DFT results

formula; space group; case; method; shortest O-Ru interatomic distance [Å]; O–vacancy distance (vacancy on the nearest ideal Ru site) [Å]
Ru; No. 194; O–vacancy complex, O next to 3 Ru; DFT-r2SCAN; 1.98; 0.98